DFT results

| Formula | Space group | Theory | Remark | Result |
|---|---|---|---|---|
| Y2ScIn3Se6 | C2/m | r2SCAN+rVV10 | - | calculated direct gap Eg^dir 1.10 eV |
| C11H11N9O3 | P-1 | HSE06 | - | calculated direct gap Eg^dir 3.46 eV; calculated band gap including spin-orbit coupling 3.43 eV |
| LaGaF | R-3m | HSE06 | - | calculated direct gap Eg^dir 1.28 eV; calculated band gap including spin-orbit coupling 0.51 eV |
| cubic LiTaFeGe | F-43m | HSE06 | - | calculated direct gap Eg^dir 2.28 eV; calculated band gap including spin-orbit coupling 1.57 eV; calculated min. direct gap (incl. SOC) 2.18 eV |
| orthorhombic InGa₂N₃ | Cmc2₁ | GW (G₀W₀@r2SCAN) | - | calculated direct gap Eg^dir 2.28 eV; quasiparticle renormalization factor Z at the VBM 0.77; Z_CBM 0.81; calculated band gap including spin-orbit coupling 2.28 eV; calculated min. direct gap (incl. SOC) 2.28 eV |
| monoclinic Ni₂InSeS₂ | Cc | HSE06 | - | calculated direct gap Eg^dir 1.48 eV |
| trigonal GdCoTeO₆ | P-31c | HSE06 | - | calculated direct gap Eg^dir 4.60 eV; calculated band gap including spin-orbit coupling 4.58 eV |
| monoclinic CaMn₂Cl₆ | C2/m | HSE06 | - | calculated direct gap Eg^dir 5.29 eV |
| monoclinic LiSr₂CeTe₄ | P2/m | r2SCAN+rVV10 | - | calculated direct gap Eg^dir 0.84 eV; calculated band gap including spin-orbit coupling 0.78 eV |
| monoclinic K₂PrBiS₄ | P2/m | HSE06 | 4f levels left out | calculated direct gap Eg^dir 2.92 eV |
| Ba6CmO8 | Fm-3m | HSE06 | - | calculated direct gap Eg^dir 1.55 eV; calculated band gap including spin-orbit coupling 1.47 eV |
| monoclinic C₈H₁₂Cl₂O₄ | P2₁/c | HSE06 | - | calculated direct gap Eg^dir 7.02 eV; calculated band gap including spin-orbit coupling 7.00 eV |